DFT results

According to r2SCAN meta-GGA, ZnAl2GeN4 (I-42m) has a D_calc of 4.73 g/cm^3 and an energy relative to the most stable decomposition products of 9 meV per atom.

According to r2SCAN+D4, La4Rh2Br3 (R-3m) has a D_calc of 6.06 g/cm^3, an energy relative to the most stable decomposition products of 35 meV per atom and a density of states at the Fermi energy of 0.56 per eV per atom.

At the r2SCAN meta-GGA level, YIr3B2 (P6/mmm) shows a D_calc of 14.23 g/cm^3, an energy relative to the most stable decomposition products of 13 meV per atom, a crystal binding energy relative to isolated atoms of 7.07 eV/atom and a density of states at the Fermi energy of 0.28 per eV per atom.

At the r2SCAN meta-GGA level, Co2CuGe2 (Pmma) shows a D_calc of 8.62 g/cm^3, an energy relative to the most stable decomposition products of 25 meV per atom, a crystal binding energy relative to isolated atoms of 4.28 eV/atom and a density of states at the Fermi energy of 0.41 per eV per atom.

According to r2SCAN+U, HfV2O6 (C2/m) has a D_calc of 5.10 g/cm^3 and an energy relative to the most stable decomposition products of 53 meV per atom.

According to r2SCAN meta-GGA, NaAuTe (P63/mmc) has a D_calc of 7.24 g/cm^3, an energy relative to the most stable decomposition products of 15 meV per atom, a crystal binding energy relative to isolated atoms of 2.86 eV/atom and a density of states at the Fermi energy of 0.03 per eV per atom.

According to r2SCAN meta-GGA, BaIn2Te4 (Cccm) has a D_calc of 5.33 g/cm^3, an energy relative to the most stable decomposition products of -54 meV per atom and a crystal binding energy relative to isolated atoms of 3.26 eV/atom.

According to r2SCAN meta-GGA, Rb3LaF6 (P21/c) has a D_calc of 3.80 g/cm^3, an energy relative to the most stable decomposition products of 44 meV per atom and a crystal binding energy relative to isolated atoms of 4.65 eV/atom.

According to r2SCAN+rVV10, La4SbTe2 (I-42d) has a D_calc of 6.96 g/cm^3, an energy relative to the most stable decomposition products of 29 meV per atom, a crystal binding energy relative to isolated atoms of 5.02 eV/atom and a density of states at the Fermi energy of 0.58 per eV per atom.

According to r2SCAN+rVV10, Ti2AlSi3 (Amm2) has a D_calc of 3.96 g/cm^3, an energy relative to the most stable decomposition products of 7 meV per atom, a crystal binding energy relative to isolated atoms of 5.24 eV/atom and a density of states at the Fermi energy of 0.33 per eV per atom.

According to r2SCAN+U, beta-vanadium oxysulfate (Pnma) has a D_calc of 3.29 g/cm^3 and an energy relative to the most stable decomposition products of -20 meV per atom. In the lab, VO(SO4) (α, P4/n) shows a density of 3.36 g/cm³ (powder, X-ray density).

At the r2SCAN meta-GGA level, LiAg3O4 (Cmmm) shows a D_calc of 6.20 g/cm^3, an energy relative to the most stable decomposition products of 20 meV per atom, a crystal binding energy relative to isolated atoms of 3.20 eV/atom and a density of states at the Fermi energy of 0.23 per eV per atom.